Simulation summary

DFT-r2SCAN run on BaZnO2 (P3_121, #152), (01-12) surface plane (remark: on (01−12), C next to Ba, H to Ba and O) finished: barrier to splitting gaseous CH4 in r2SCAN = 0.78 eV, barrier to splitting adsorbed CH4 in r2SCAN = 0.95 eV, transition-state energy for splitting CH4 in r2SCAN = 0.78 eV
DFT-r2SCAN run on SrO (P-3m1, #164), (01-12) surface plane (remark: on (01−12), C next to Sr, H to O and Sr) finished: barrier to splitting gaseous CH4 in r2SCAN = 0.29 eV, transition-state energy for splitting CH4 in r2SCAN = 0.29 eV
DFT-r2SCAN run on Cr3Nb9S16 (P21), (010) surface (remark: on the CrNb side of (010), with the saddle 0.22 eV below the gas) finished: barrier to splitting gaseous CH4 in r2SCAN = 0.00 eV
DFT-r2SCAN run on NbNi8InGa6 (Pm-3m), (110) surface (remark: on the NbNi4InGa2 side of (110), C next to Nb, H to Nb and Ni) finished: barrier to splitting gaseous CH4 in r2SCAN = 0.41 eV, barrier to splitting adsorbed CH4 in r2SCAN = 0.71 eV, transition-state energy for splitting CH4 in r2SCAN = 0.41 eV, energy of CH4's fragments side by side in r2SCAN = -0.04 eV
DFT-r2SCAN run on Zn2NF (Pna2_1, #33), (010) surface plane (remark: on (010), C next to Zn, H to N) finished: barrier to splitting gaseous CH4 in r2SCAN = 1.06 eV, barrier to splitting adsorbed CH4 in r2SCAN = 1.22 eV, transition-state energy for splitting CH4 in r2SCAN = 1.06 eV, energy of CH4's fragments side by side in r2SCAN = -0.88 eV
DFT-r2SCAN run on MgBeSi2N4 (Pc, #7), (010) surface plane (remark: on (010), C next to Mg, H to Mg and N) finished: barrier to splitting gaseous CH4 in r2SCAN = 0.25 eV, barrier to splitting adsorbed CH4 in r2SCAN = 0.49 eV, transition-state energy for splitting CH4 in r2SCAN = 0.25 eV
DFT-r2SCAN run on ThAl4C4 (I4/m, #87), (130) surface plane (remark: on (130), C next to Th, H to C and Th) finished: barrier to splitting gaseous CH4 in r2SCAN = 0.64 eV, barrier to splitting adsorbed CH4 in r2SCAN = 0.80 eV, transition-state energy for splitting CH4 in r2SCAN = 0.64 eV
DFT-r2SCAN run on SnIrTe (P21/c), (100) surface (remark: on (100), next to Ir) finished: barrier to splitting gaseous CH4 in r2SCAN = 0.83 eV, transition-state energy for splitting CH4 in r2SCAN = 0.83 eV, energy of CH4's fragments side by side in r2SCAN = 0.44 eV
DFT-r2SCAN run on Ni14In7WTe14 (P6_3/m, #176), (0001) surface plane (remark: on the W side of (0001), with the saddle 0.06 eV below the gas) finished: barrier to splitting gaseous CH4 in r2SCAN = 0.00 eV
DFT-r2SCAN run on TcGaAl (P3_212, #153), (0001) surface plane (remark: on (0001), next to Tc) finished: barrier to splitting gaseous CH4 in r2SCAN = 0.47 eV, barrier to splitting adsorbed CH4 in r2SCAN = 0.64 eV, transition-state energy for splitting CH4 in r2SCAN = 0.47 eV, energy of CH4's fragments side by side in r2SCAN = 0.07 eV
DFT-r2SCAN run on ThRh2As (Pnma, #62), (201) surface plane (remark: on (201), next to Rh) finished: barrier to splitting gaseous CH4 in r2SCAN = 0.70 eV, barrier to splitting adsorbed CH4 in r2SCAN = 0.92 eV, transition-state energy for splitting CH4 in r2SCAN = 0.70 eV, energy of CH4's fragments side by side in r2SCAN = 0.24 eV
DFT-r2SCAN run on MnP-type IrSi, (011) surface plane (remark: on (011), C next to Si, H to Ir and Si) finished: barrier to splitting gaseous CH4 in r2SCAN = 1.02 eV, barrier to splitting adsorbed CH4 in r2SCAN = 1.08 eV, transition-state energy for splitting CH4 in r2SCAN = 1.02 eV